DFT results

Formula; System; Theory; Mean Bader charge on the 2 O atoms in the lower-valued of 2 groups at 2.3 Å from the defect centre [e]; Bader charge on a single O atom at 2.3 Å from the defect centre, the higher of 2 distinct values there [e]; Bader charge on a single Hf atom at 2.7 Å from the defect centre [e]; Bader charge on a single O atom at 2.7 Å from the defect centre [e]; Bader charge on a single Hf atom at 2.8 Å from the defect centre [e]; Bader charge on a single O atom at 3.0 Å from the defect centre [e]
monoclinic HfO2; Hf-site Ca complexed with O-site S (Ca_Hf–S_O), -2 charge state, on the oxygen site with 3 hafnium neighbors between 2.04 and 2.14 Å; r2SCAN; -1.34; -1.29; 2.54; -1.29; 2.52; -1.29